DFT results

compound, symmetry, system, method, theoretical band gap [eV], lab value
rhombohedral BaTiO3, R3m, -, DFT-HSE06, 4.1, "BaTiO3 (perovskite, P4mm): band gap = 3.3 eV (approximate)"
KInC2O6, C2/c, -, DFT-HSE06, 1.1, -
fluorite-type RaF2, -, -, DFT-r2SCAN, 6.6, -
In3AlSe5S, Pm, start: HSE06, GW (G0W0 from HSE06), 1.8, -